{"compound": "orthorhombic MnInAlS4", "space_group": "Imma, No. 74", "method": "DFT-HSE06", "computed bandgap energy [eV]": 1.3}
{"compound": "rhombohedral Ag2PbCdCl6", "space_group": "R-3, No. 148", "method": "r²SCAN+rVV10", "computed bandgap energy [eV]": 3.2}
{"compound": "tetragonal Ca5Mg", "space_group": "P4/mmm, No. 123", "method": "DFT-r2SCAN", "computed bandgap energy [eV]": 0.0}
{"compound": "monoclinic CaRh3P2", "space_group": "C2/m, No. 12", "method": "DFT-r2SCAN", "computed bandgap energy [eV]": 0.0}
{"compound": "monoclinic K2LiPuCl6", "space_group": "P2_1/c, No. 14", "method": "DFT-HSE06", "computed bandgap energy [eV]": 3.7}
{"compound": "monoclinic SrAcAlS4", "space_group": "P2_1/m, No. 11", "method": "DFT-HSE06", "computed bandgap energy [eV]": 2.9}
{"compound": "trigonal Ba6NiPd", "space_group": "P-31c, No. 163", "method": "DFT-r2SCAN", "computed bandgap energy [eV]": 0.0}
{"compound": "monoclinic AcRh(AsO4)2", "space_group": "C2/m, No. 12", "method": "DFT-HSE06", "computed bandgap energy [eV]": 3.4}